HSE06-D3(BJ)//r²SCAN+rVV10 with a ωB97M-V cluster correction gives the etch step (*Ge)(*Si)(*SiF)GeF + H(g) → (*Si)(*SiF)GeHF + *Ge• (H• breaking the Ge-Ge back bond) on Si0.5Ge0.5(100)(2×1) with two F per dimer (one on each atom) (at a site with one Ge that starts bonded to F at 1.75, Si at 2.40, Si at 2.47 and Ge at 2.43 Å, whose 2.43 Å bond breaks, 1.22 nm² cell) (remark: not checked against measurements; one random arrangement of the alloy) an energy change on forming the product from the separated reactants of -1.09 eV.

transition-state theory with Eckart tunneling on ωB97M-V//ωB97X-D3(BJ) gives the protolytic elimination of CH4 from SiClI2CH3 + HI to form SiClI3 in the gas phase (remark: this method missed its lab check on rates) a log10 P_rxn (per collision, T = 100 °C, high-pressure limit) of -35.1, a log10 P_rxn (per collision, T = 200 °C, high-pressure limit) of -28.7, a log10 P_rxn (per collision, T = 300 °C, high-pressure limit) of -24.5 and a log10 P_rxn (per collision, T = 400 °C, high-pressure limit) of -21.6.

HSE06+D3(BJ) predicts that an O vacancy with added 2 H near the interface of amorphous Al2O3 on monolayer MoS2 (1.5 Å into the amorphous Al2O3 from interface 1) (remark: one site in one model; the defect moves or rebonds away from this site) has a net spin polarization N↑ − N↓ in charge state 0 of 0.00 μ_B.

rev-vdW-DF2 gives an ordered monolayer of the thiol C18H38S (R-SH → RS* + H*, R = octadecyl, H* on a surface anion) on bare (0001)-oriented α-Al2O3 substrate (5.11 molecules per nm², 1 per cell) (remark: this kind of calculation missed its lab check) a SAM thickness (uncoated surface's top atom to molecules' top atom, H atoms excluded) of 22.3 angstrom.

LDA predicts that B3-type AlN with cation-site occupancies of 16.7% Ga and 16.7% Gd (stress-free, one quasi-random Al32Ga8Gd8N48 cell) (remark: not checked against measurements; sensitive to the k-mesh or electronic state) has an energy relative to the wurtzite phase of 42.0 meV per formula unit.

PBE0-D3(BJ)/SMD//B3LYP-D4 with 12 explicit outer waters gives the aqueous equilibrium [Ga(C6H4O2)2(H2O)]⁻ + C6H4O2²⁻ ⇌ [Ga(C6H4O2)3]³⁻ + H2O (ligand, in any protonation state: catecholate) (remark: the same calculation in ωB97M-V/SMD missed its lab check; the method's mean absolute error on like measurements is 3.3 log units) a log K for binding at 25 °C of 9.7.

RPBE ΔSCF on r²SCAN+rVV10 geometries predicts that a surface Pt atom (bonded to H and 9 Pt; 0.1 Å above the adsorbate-free surface's top heavy atom) beside reacted AsH3 (split into As (on Pt) and 3 × H (on Pt)) on clean Pt(111) surface (coverage 0.94 per nm²) (remark: its lab check passed, but had no case like this; other products may be lower) has a BE(Pt 4f7/2) relative to the Fermi edge with single-line experimental calibration of 71.56 eV and an EB(Pt 4f7/2) − EB(substrate Pt 4f7/2) of 0.50 eV.

PBEsol predicts that a single Bi adatom on monolayer MoSe2 (remark: the same calculation in r2SCAN+rVV10 missed its lab check on metal adatoms; a closer site of lower spin may have been missed) has an adatom binding energy relative to the free atom (negative = bound) of -0.353 eV.

HSE06 on r²SCAN geometries predicts that an O atom (bonded to 3 Ga; 2.67 Å from the defect) at interstitial H (charge -1; as H on metal; nearest metals Zn at 1.6 Å, Ga at 1.7 Å, Ga at 3.1 Å, Zn at 3.2 Å and Zn at 3.4 Å) in amorphous Ga-Zn oxide (Ga:Zn = 1:5) (remark: such values missed their lab check; a learned potential made the glass; usually not the lowest form at this charge) has a ¹⁷O quadrupolar coupling constant C_Q of 5.12 MHz.

HSE06 (partly with r²SCAN force constants) + T-matrix and Boltzmann transport predicts that a zinc-on-gallium substitution (Zn_{Ga}) in α-Ga2O3 (charge +1, 2 unpaired electrons, no free-carrier scattering, 1e20 defects/cm³) (remark: the same calculation in r2SCAN missed its lab check on dopants that give free carriers; the defect's scattering is probably a little low; leaves out scattering by the defect's spin or reorientation; the change in the bonds probably reaches beyond the atoms calculated) has a κL (⊥ c, 300 K) of 12.2 W/(m K) and a lattice contribution to the thermal conductivity in the c direction at 300 K of 13.3 W/(m K).

HSE06 predicts that a defect pair of an iron-on-gallium substitution and a silicon-on-gallium substitution (Fe_{Ga}–Si_{Ga}) in wurtzite GaN (P63mc, hexagonal) (charge +1, spin 5/2, about C1 symmetry) has a summed spin population Σρ(Fe) of 4.14 electrons, a summed spin population Σρ(Ga) of 0.10 electrons, a summed spin population Σρ(N) of 0.75 electrons and a summed spin population Σρ(Si) of 0.01 electrons.

ωB97X-D3(BJ) predicts that the gas-phase protolysis VOCl3 + CH3OH → VO(CH3O)Cl2 + HCl has a molar activation entropy from infinitely separated reactants along the singlet reaction path at 1 bar and 298 K of -158.3 J/(mol K) and a ΔE_ZPE (singlet TS minus separated reactants) of -9.5 kJ/mol.

HISS predicts that a Ga-site vacancy close to the interface of SiO2 on the polar GaN faces (3.3 Å into the GaN from interface 1, the Ga face, (0001), of GaN against SiO2, at a site bonded to 4 N) (remark: one site in one model; the defect moves or rebonds away from this site; a broken-symmetry spin state; the same calculation in HSE06 missed its lab check) has an effective Hubbard correlation energy U of the defect at charge +2 of -0.30 eV and an effective Hubbard correlation energy U of the defect at charge +1 of 0.20 eV.

rev-vdW-DF2 predicts that the band of the O-H stretch of hydrogen-bonded OH bonded to La and Si (one mode per cell) at the reacting site after the step La-O-H* + HfCl4 → La-O-HfCl3* + HCl (earlier: LaCp3 binds at O-H and loses Cp as CpH, then H2O replaces the grafted group's Cp with OH, releasing CpH (twice)) on α-cristobalite SiO2(101) with 4.9 single silanols per nm² (1.6 nm² cell) (remark: such values missed their lab check in r2SCAN+rVV10; the product may have lower forms) has a harmonic wavenumber of 2980 cm-1.

ωB97M-V/SMD//B3LYP-D4 gives the aqueous Si(GeH3)(OH)2-GeH3 + HF2⁻ reaction (Si–Ge cleavage, SiGe cluster model) (1 further explicit water, etchant at 1 mol/L, associative path) (remark: this method missed its lab check; with so few waters the barrier may be far off; ωB97M-V's barriers for Ge and SiGe are far above those from measured etch rates) a ΔE‡_elec(gas) contribution to ΔG‡ (25 °C) of -106.1 kJ/mol, a continuum solvation component of the Gibbs free energy barrier at 25 °C of 90.2 kJ/mol, a zero-point energy contribution to the Gibbs free energy of activation at 25 °C of 9.9 kJ/mol, a thermal enthalpy component of the free energy barrier at 25 °C of -1.4 kJ/mol and a contribution of the entropy of activation to ΔG‡ at 25 °C (−TΔS‡) of 52.5 kJ/mol.

r²SCAN with half a core hole predicts that the mean spectrum of 64 random O atoms in a-In–Ga–Zn–O with cation ratio In:Ga:Zn = 2:3:1 (defect-free, 1 eV broadening, energy scale calibrated to ZnO's measured peak) (remark: not checked against measurements; a learned potential made the glass) has a maximum cross section σ_max of the sole O K-edge absorption peak of 0.97 Mb.

transition-state theory on HSE06-D3(BJ)//r²SCAN+rVV10 gives the reaction Al(CH3)2* → AlCH3* + CH3* (decomposition of an adsorbed fragment; the group's CH3 moves to a surface Ga atom that is bonded to its site, and its Al atom bonds to a surface As atom that is two bonds from its site) at two bonded surface atoms (Ga-CH3 and As-Al(CH3)2) on otherwise clean GaAs(110) (1.35 nm² cell) (remark: r2SCAN+rVV10 missed its lab check on barriers; the surface rearranged as it relaxed) a log10[k(400 °C)/s⁻¹], starting from the first state of the path of 8.3, a log10[k(550 °C)/s⁻¹], starting from the first state of the path of 9.0 and a log10[k(700 °C)/s⁻¹], starting from the first state of the path of 9.5.

harmonic transition-state theory on RPBE//rev-vdW-DF2 predicts that the reaction H2* → 2 H* on Si-terminated MnP-type RhSi(011) (axes b < a < c) precovered with 15.2 H per nm² (1.58 nm² cell) (remark: any barrier to entering the layer is left out) has a log10 γ (reaction probability per gas-phase collision with the surface, no blocking by the layer, 300 °C) of -5.6.

optB88-vdW//rev-vdW-DF2 gives the reaction Co(tmeda)(C2H4)* → Co(C2H4)* + tmeda* on Co(0001) (tmeda: tetramethylethylenediamine) (remark: this method puts whole depositions too far uphill) a reaction energy with each species adsorbed separately of 0.10 eV.

LC-ωPBE-D3(BJ)/SMD//B3LYP-D4 predicts that the aqueous oxidation of the In-P bond of In(OH)2(H2O)-PH2 (a cluster model of InP) by H2O2 (4 further explicit waters, etchant at 1 mol/L, multistep oxidation) (remark: this method missed its lab check; includes the metal's uptake of water; the metal may hold too few waters) has a G_rel of the reactant complex (RC) at 25 °C, with the infinitely separated reactants set to zero of -13.6 kJ/mol, a Gibbs energy of the first transition state relative to the separated reactants, P-O forms, O-O breaks and 2 H transfers, 25 °C of 118.8 kJ/mol, a relative Gibbs free energy of INT1 vs. separated reactants (bond intact, oxidant split, no new non-water group on the metal, 25 °C) of -348.4 kJ/mol, a Gibbs free energy change from the isolated reactants to the second transition state (involving 2 H transfers) at 25 °C of -317.3 kJ/mol, a relative Gibbs free energy of intermediate 2 vs. separated reactants, target bond still intact, no new ligand other than water on the metal after oxidant cleavage, at 25 °C of -318.4 kJ/mol and a TS3 free energy vs. free reactants (In-P bond rupture, 25 °C) of -304.2 kJ/mol.

r²SCAN ΔSCF gives a defect pair of a nitrogen-on-oxygen substitution and a tin-on-hafnium substitution (N_{O}–Sn_{Hf}) in m-HfO2 (charge +1, on the O site with 3 Hf at 2.04 to 2.14 Å, atom: N with 1 O at 1.51 Å, 1 Sn at 2.11 Å and 2 Hf at 2.20 Å, part of the defect) (remark: such values missed their lab check) a N 1s BE shift referenced to the nitrogen-on-oxygen defect with charge -1 of 3.04 eV, an initial-state component of the N 1s XPS chemical shift, referenced to nitrogen substituting for oxygen in the -1 charge state of 2.86 eV and a final-state contribution to the N 1s core-level shift relative to N on the O site in charge state -1 of 0.18 eV.

HSE06 on r²SCAN geometries gives an O atom (bonded to 1 In and 2 Ga; 2.88 Å from the defect) at an O vacancy holding one H (charge +1; as H on metal; the missing O was bonded to 2 In and 2 Ga; nearest metals Ga at 1.8 Å, In at 2.2 Å, Ga at 2.3 Å, In at 2.4 Å and Ga at 3.4 Å) in a-InGaO (In:Ga = 2:1) (remark: such values missed their lab check; a learned potential made the glass; the structure isn't a minimum in HSE06; the sign means little, as η is near 1) a ¹⁷O quadrupolar coupling constant C_Q of 5.35 MHz.

rev-vdW-DF2 predicts that gaseous InC7H16N in the saturated vapor over solid In2(C5H10N)2(Me)4 (C5H10N has SMILES [NH-]C1CCCC1) (molecular crystal, space group P21, hypothetical packing copied from the Al analogue) (remark: this method missed its lab check on differences between like compounds; melting and decomposition are ignored; this method overstates metal-organics' vapor pressures, on average over tenfold; the real compound may be bridged, and far less volatile; this functional's sublimation energies depend on the pseudopotentials) has a mole fraction at the temperature giving a vapor pressure of 1 Torr of 2.4e-06.

HSE06 gives Ni on C's site in C (Fd-3m) (charge 0, spin 1, about C3v symmetry, nucleus: Ni with 4 C at 1.76 to 1.77 Å, part of the defect and with the most spin) (remark: transition-metal guests' couplings missed their lab check; the orbital term is left out, and may be large) a b(⁶¹Ni) (A∥ = a_iso + 2b) of 41.5 MHz.